DFT results

Crystal; Space group; Theory; Remark; Intrinsic thermopower at room temperature with a scattering rate proportional to the density of states [μV/K]; Intrinsic thermopower at 600 K with a scattering rate proportional to the density of states [μV/K]; Intrinsic thermopower at 900 K with a scattering rate proportional to the density of states [μV/K]
BaIr2B2; I4/mmm; r2SCAN+SOC; The undoped crystal's own electrons and holes change the coefficient by 10 μV/K or more up to 10²¹ per cm³ at 300 K, up to 10²¹ at 600 K and up to 10²¹ at 900 K, and the second set's often at heavier doping and lower temperature too. Those values hang on the overlap, and on giving electrons and holes the same relaxation time. r2SCAN can close a real gap. HSE06 gives these bands no gap; 3; 7; 9